Calculated properties

crystal  space group  case  theory  remark  site spin magnetisation (Voronoi-cell integration) [electrons]
baddeleyite-type HfO2  -  C substitutional on O adjacent to a W substitutional on Hf, charge +1, spin 1/2, on the O site with 4 Hf at a mean 2.20 Å, about C1 symmetry, nucleus: Hf with 6 O at 2.02 to 2.29 Å and 1 C at 2.33 Å, 2.33 Å from the atom with the most spin  PBEsol on HSE06 geometries  this charge is never the stable one  0.019
4H-SiC  P63mc  Pd substitutional on Si, 4H polytype, charge 0, spin 1, on the hexagonal site of Si, about Cs symmetry, nucleus: C with 4 Si at 1.87 to 1.89 Å, 4.79 Å from the atom with the most spin  r²SCAN on HSE06 geometries  the ground state is unsure  0.024